Simulation summary

* K2TiO2F2 (space group P21/m): r2SCAN+rVV10 bulk modulus B0 69 GPa
* B3 aluminium phosphide: DFT-r2SCAN bulk modulus B0 90 GPa [lab value: bulk modulus 95 GPa]
* HgCl2·H2O (space group P2_1): r2SCAN+rVV10 bulk modulus B0 16 GPa
* ScBrCl4 (space group C2/c): r2SCAN+rVV10 bulk modulus B0 12 GPa
* Cs2HgPdBr6 (space group I4/mmm): r2SCAN+rVV10 bulk modulus B0 20 GPa
* double perovskite Sr2CoNbO6 (space group Fm-3m): r2SCAN+U bulk modulus B0 188 GPa
* Cr3GeC (space group Cmcm): DFT-r2SCAN bulk modulus B0 139 GPa
* BeIn2I4 (space group P2_1): r2SCAN+rVV10 bulk modulus B0 14 GPa
* ThVB4 (space group Cmmm): DFT-r2SCAN bulk modulus B0 210 GPa
* Be2(BO3)F (space group R32): r2SCAN+rVV10 bulk modulus B0 133 GPa
* Cr2Fe3B4 (space group Immm): DFT-r2SCAN bulk modulus B0 212 GPa
* SrAlSi3 (space group I4mm): DFT-PBEsol bulk modulus B0 72 GPa
* Li2CN2 (lithium carbodiimide) (space group I4/mmm): DFT-r2SCAN bulk modulus B0 53 GPa
* SnSiF6 (space group P1): DFT-r2SCAN bulk modulus B0 28 GPa
* Ba3Ti3O6(BO3)2 (space group P31m): DFT-r2SCAN bulk modulus B0 120 GPa
* Bi2CoAlO6 (space group R3): r2SCAN+U bulk modulus B0 150 GPa
* tetragonal sodium aluminium hydride: DFT-r2SCAN bulk modulus B0 21 GPa
* NaVO3 (space group Ama2): DFT-r2SCAN bulk modulus B0 23 GPa
* Li2Cd2In (space group R3m): DFT-PBEsol bulk modulus B0 43 GPa
* Li4MgP2 (space group R3m): DFT-r2SCAN bulk modulus B0 49 GPa
* GdMn2B6 (space group Immm): DFT-r2SCAN bulk modulus B0 203 GPa
* KOCN (potassium cyanate) (space group R3m): DFT-r2SCAN bulk modulus B0 19 GPa
* SrLa4Ti4O15 (space group P321): DFT-r2SCAN bulk modulus B0 168 GPa
* ErNb4C5 (space group P-1): DFT-r2SCAN bulk modulus B0 270 GPa